## Dy2O3 (Ia-3), Ni on Dy's site, on the 8a site with 6 O neighbours at a mean 2.28 Å
DFT-HSE06 results
Ni–O nearest-neighbour bond length for charge +1: 1.96 angstrom
off-center displacement of Ni (charge state +1): 0.00 angstrom
Ni–O nearest-neighbour bond length for charge 0: 1.98 angstrom
off-center displacement of Ni (charge state 0): 0.01 angstrom
Ni–O nearest-neighbour bond length for charge -1: 2.18 angstrom
off-center displacement of Ni (charge state -1): 0.02 angstrom

## Aurivillius-phase SrBi2Ta2O9 (Cmc2_1, No. 36), substitutional Ni on the Sr site
DFT-r2SCAN results
remark: this charge state isn't settled
Ni–O nearest-neighbour bond length for charge +2: 1.82 angstrom
off-center displacement of Ni (charge state +2): 1.16 angstrom
Ni–O nearest-neighbour bond length for charge +1: 1.91 angstrom
off-center displacement of Ni (charge state +1): 1.10 angstrom
Ni–O nearest-neighbour bond length for charge 0: 1.99 angstrom
off-center displacement of Ni (charge state 0): 0.87 angstrom